Computed values

## gas-phase reaction [MgI2]2 → 2 MgI2
PBE0-D3(BJ) results
remark: not checked against measurements
dissociation enthalpy at 298 K: 146.3 kJ/mol
reaction entropy at 298 K and 1 bar: 144 J/(mol K)

## substitutional N on the O site in amorphous In-Zn-O (In:Zn = 2:1), averaged across sites
r2SCAN results
remark: a learned potential made the glass; not checked against measurements, and a related check on crystals missed
reaction energy of filling the O vacancy (negative if favourable) (from ½N2, charge +2 when empty and -1 when filled, Fermi level at the conduction band minimum): 2.49 eV

## a-InGaZnO₄ (low density, 4.75 g/cc), O atom (neighbours Ga at 1.89 Å (which has 4 O), Zn at 2.00 Å (2 O), Zn at 2.13 Å (4 O), In at 2.21 Å (5 O); 2.5 Å from the defect) at an O vacancy (charge 0; the missing O was bonded to 2 In and 1 Zn; nearest metals Zn at 1.6 Å, In at 1.9 Å, In at 2.5 Å, Ga at 3.0 Å and Ga at 3.5 Å)
r2SCAN results
remark: not checked against measurements; a learned potential made the glass; with the core hole its sign may differ
initial-state O 1s binding-energy shift (relative to its element's mean in the defect-free film): 0.36 eV
initial-state O 1s binding-energy shift (relative to the same atom without the defect): 0.50 eV

## reaction CH2OH* → CH2* + OH* on Si/Ti-terminated C54-TiSi2(131) (axes a < b < c)
optB88-vdW//rev-vdW-DF2 results
remark: the same calculation in rev-vdW-DF2 missed its lab check
activation barrier from the adsorbed reactant: 0.40 eV

## defect-pyrochlore CdSnO3, stress-free
PBEsol results
remark: not checked against measurements; the defect-pyrochlore cell's phonons weren't tested
energy relative to the perovskite phase: 1054.6 meV per formula unit

## one Ar atom on free-standing monolayer 1H-MoS2 with O in place of one S of the upper face
HSE06-D3(BJ) on r²SCAN+rVV10 geometries results
remark: r2SCAN+rVV10 missed its lab check on the few such cases measured
adsorption energy (in its physisorption well on the upper side, negative if bound): -0.176 eV

## zinc-blende InP (F-43m), Ru on In's site, charge +1, no free-carrier scattering, 1e20 defects/cm³
r²SCAN + T-matrix and Boltzmann transport results
remark: this method missed its lab check on dopants that give free carriers; the defect's scattering is probably a little low
lattice thermal conductivity at 300 K (with only the defect's force-constant change): 35.2 W/(m K)

## baddeleyite-type HfO₂, V_O, threefold O site, neutral, 1e20 defects/cm³
PBEsol (partly with r²SCAN force constants) + T-matrix and Boltzmann transport results
remark: the same calculation in r2SCAN missed its lab check; the host's anharmonic force constants fit less well than usual; a lower structure may have been missed; this charge state may not be the stable one
mean phonon-defect scattering rate (1.5 THz): 2.1 ns⁻¹
mean phonon-defect scattering rate (2 THz): 10 ns⁻¹
mean phonon-defect scattering rate (3 THz): 36 ns⁻¹
mean phonon-defect scattering rate (4 THz): 31 ns⁻¹
mean phonon-defect scattering rate (6 THz): 41 ns⁻¹
mean phonon-defect scattering rate (8 THz): 61 ns⁻¹

## clean Ru(0001) vs. amorphous Al₂O₃ with 7.2 OH/nm², initial uptake of tricarbonyl(trimethylenemethane)ruthenium after the inhibitor butanal (100 Pa; a layer with a one-molecule gap in each cell wherever it stays), under 10 Pa of precursor
transition-state theory on optB88-vdW//r²SCAN+rVV10 (no better than guessing on published processes) results
remark: r2SCAN+rVV10 missed its lab check on sticking probabilities; first steps on ideal surfaces, not a film's selectivity; one patch of a glass that a learned potential made; the limits are for a further step that takes 1 s or no time; the slab has a lower form; this approach missed its lab check on selectivity; uptake on Al2O3 is rough; uptake on Ru(0001) is rough
lower limit of log10 of the uptake rate on Ru(0001) over that on Al2O3 (150 °C): 2.5
lower limit of log10 of the uptake rate on Ru(0001) over that on Al2O3 (250 °C): 2.3
lower limit of log10 of the uptake rate on Ru(0001) over that on Al2O3 (350 °C): 2.3
upper limit of log10 of the uptake rate on Ru(0001) over that on Al2O3 (150 °C): 5.9
upper limit of log10 of the uptake rate on Ru(0001) over that on Al2O3 (250 °C): 5.1
upper limit of log10 of the uptake rate on Ru(0001) over that on Al2O3 (350 °C): 5.5

## amorphous In-Ga-Zn oxide (In:Ga:Zn = 1:1:2), Ga atom (with a share of the trapped electrons; neighbours O at 1.89, 1.92 and 1.93 Å; nearest metal Ga at 2.47 Å; 1.39 Å from the defect) at an O vacancy (charge 0; the missing O was bonded to 2 Ga and 1 Zn; nearest metals Ga at 1.4 Å, Ga at 1.4 Å, Zn at 2.1 Å, In at 3.1 Å and Zn at 3.2 Å)
r2SCAN results
remark: such values missed their lab check; a learned potential made the glass
quadrupole coupling C_Q of ⁷¹Ga: 18.3 MHz
field-gradient asymmetry η: 0.62

## Sc3Cu4Ge4 (Immm), r2SCAN structure, axes a < b < c
r2SCAN results
product ρλ of resistivity and mean free path (constant mean free path, along a): 22.8 ×10⁻¹⁶ Ω m²
product ρλ of resistivity and mean free path (constant mean free path, along b): 27.0 ×10⁻¹⁶ Ω m²
product ρλ of resistivity and mean free path (constant mean free path, along c): 49.3 ×10⁻¹⁶ Ω m²
product ρλ of resistivity and mean free path (constant mean free path, from the conductivity's mean over directions): 29.6 ×10⁻¹⁶ Ω m²

## Ni/Si-terminated NiSi(111) with adsorbed CH₂C(N)NH₂
r²SCAN+rVV10//rev-vdW-DF2 results
remark: the same calculation in rev-vdW-DF2 missed its lab check
formation energy (against CH4(g), NH3(g) and H2(g)): 1.35 eV

## diamond cubic Si (Fd-3m), interstitial C next to interstitial N, charge 0, spin 1/2, about Cs symmetry, nucleus: Si with 1 C at 1.79 Å and 3 Si at 2.33 to 2.39 Å, 1.79 Å from the atom with the most spin
PBEsol on HSE06 geometries results
remark: the isotropic part lacks core polarization
isotropic ²⁹Si hyperfine coupling a: 14.6 MHz
axial ²⁹Si hyperfine coupling b (A∥ = a + 2b): 1.19 MHz

## gaseous CH3C≡CH, name: propyne
ωB97M-V//ωB97X-D3(BJ) results
change in the cation's energy on relaxing from the neutral's geometry: -0.16 eV

## the asymmetric 48.9° grain boundary (1 -4 0)/(-10 -2 7) (Σ51) in fluorite AuAl2
LAK + Landauer transport results
remark: the same calculation in r2SCAN missed its lab check on pure metals' clean boundaries
specific resistance: 1.24 fΩ m²
mean electron reflection probability (incident from the (1 -4 0) grain): 47.8 %
mean electron reflection probability (incident from the (-10 -2 7) grain): 47.1 %
Landauer conductance per area: 0.3825 ×10¹⁵ S/m²

## CH₂CH* + O* → C₂H₂* + OH* step on the (110) surface of Mo
harmonic transition-state theory on RPBE//rev-vdW-DF2 results
remark: a lower path, on which other bonds change too, may exist
log10 of the forward rate constant in s⁻¹ (200 °C, per site at unit coverages): -0.1
log10 of the forward rate constant in s⁻¹ (300 °C, per site at unit coverages): 2.2
log10 of the forward rate constant in s⁻¹ (400 °C, per site at unit coverages): 3.9
log10 of the backward rate constant in s⁻¹ (300 °C, per site at unit coverages): 2.7